First-principles data

1. c-CH(O)CH2CH2CHCHCH2CH2CH/Rh(211): rev-vdW-DF2 d(O_ads–Rh_surf), shortest 1.94 Å, d(C_ads–Rh_surf), shortest 2.15 Å, d(H_ads–Rh_surf), shortest 1.91 Å, r(O–C) within the adsorbate 1.41 Å, max. C-C bond length (adsorbate) 1.54 Å, r(C–H) within the adsorbate 1.15 Å